Simulation summary

Within rVV10, HfSe2BrCl (P1) is found to have a hole effective mass (harmonic mean over directions) of 1.523 m_0, a shear modulus (VRH average) of 14.14 GPa, a modulus of elasticity (Hill average) of 36.01 GPa, a highest phonon frequency at q = 0 for the cell used in the calculation of 293.2 1/cm, an energy of mixing ΔE_mix (reference states: HfSe2Cl2 and HfSe2Br2, both in space group P-1) of 4.415 meV/atom and a Poisson's ratio (Hill) of 0.273.
Within LDA, HfTiN2O (I4mm) is found to have a hole effective mass (harmonic mean over directions) of 0.528 m_0.
NaInS2 (P3m1) was studied in GGA-PBEsol, where its hole effective mass (harmonic mean over directions) equals 0.698 m_0.
Within LDA, K2TeI4 (I4/mmm) (remark: doubtful) is found to have a hole effective mass (harmonic mean over directions) of 1.811 m_0.
Within GGA-PBEsol, Cs2MgI2Br2 (I4/mmm) is found to have a hole effective mass (harmonic mean over directions) of 1.450 m_0, a shear modulus (VRH average) of 6.07 GPa, a modulus of elasticity (Hill average) of 16.07 GPa, a C11 of 30.43 GPa, a C12 of 11.46 GPa and a C13 of 6.95 GPa.
MgSiO3 (C2/m) was studied in AM05, where its hole effective mass (harmonic mean over directions) equals 2.598 m_0.
AgBC4P3N (R3m) was studied in PBEsol+D3(BJ) (remark: doubtful), where its hole effective mass (harmonic mean over directions) equals 1.676 m_0.
aluminium thiophosphate (AlPS4) (I-4) was studied in r²SCAN (remark: doubtful), where its hole effective mass (harmonic mean over directions) equals 1.040 m_0.